With GGA-PBEsol, we obtain for Ti12BCSi4 (P-62m) a density of states within about 0.4 eV of the Fermi level of 0.624 states/eV per atom.

With GGA-PBE, we obtain for FePtPdNi (Pmmm) (remark: doubtful: it includes the strain energy of another functional's geometry) a formation energy of -0.14 eV per atom.